First-principles data

Compound; Symmetry; Case; Functional; V/N [Å3/atom]
SnGe2Si3N8; Pm; +2.4% biaxial strain in the (001) plane; DFT-PBEsol; 12.3
WMoS3Se; P3m1, trigonal; -; GFN1-xTB (tight binding); 17.8